compound	space group	functional	result
SrCaCu2Ga2	P-3m1	r²SCAN	distance between the nearest copper and gallium atoms 2.50 angstrom; distance between the nearest calcium and copper atoms 3.09 angstrom; distance between the nearest strontium and gallium atoms 3.35 angstrom
CuAsP	P2_1/c	r²SCAN	atomic volume 17.8 Å^3/atom